| Formula | System | Theory | Remark | Result |
|---|---|---|---|---|
| (2×1) Si(001) at zero adsorbate coverage | reaction SbH3(g) → SbH2* + H* (dissociative adsorption) at facing atoms of two dimer rows (bare Si and bare Si), 2.36 nm² cell | r²SCAN+rVV10 | a state with two lone dangling bonds may have a lower, spin-polarized form | change in the cell's outward dipole (with the products adsorbed, from the surface before the step) 0.17 e Å |
| low-cristobalite SiO2(101) carrying 4.9 single silanol (≡Si–OH) sites per nm² | etch step (*O)3TiF + H2O(g) → (*O)2TiF(OH)···*OH (H2O adding across the Ti-O back bond; Ti in place of the reacting Si atom), 1.63 nm² cell | r²SCAN+rVV10 | - | change Δp in the outward component of the cell's electric dipole moment from the starting surface to the final state with products adsorbed 0.03 e Å |